Computed values

antiferrodistortive TiSrO3, Ru_Ti, charge -1, spin 1/2, about C4h symmetry, nucleus: Ru with 6 O at 1.99 to 2.03 Å, part of the defect and with the most spin by DD-PBE0 on HSE06 geometries (remark: transition-metal guests' couplings missed their lab check; some of the distortion may be the host's own; the orbital term is left out, and may be large) => isotropic hyperfine coupling constant a_iso for ruthenium-101 76.0 MHz, axial HFC constant b for Ru-101 (A_parallel = a + 2b) 34.6 MHz
α-Al2O3 (R-3c), interstitial Ru, charge -1, spin 1/2, about C1 symmetry, nucleus: Ru with 4 O at 2.01 to 2.52 Å and 3 Al at 2.19 to 2.28 Å, part of the defect and with the most spin by HSE06 (remark: transition-metal guests' couplings missed their lab check; this charge is never the stable one; the orbital term is left out, and may be large) => isotropic hyperfine coupling constant a_iso for ruthenium-101 -105 MHz, axial HFC constant b for Ru-101 (A_parallel = a + 2b) 24.2 MHz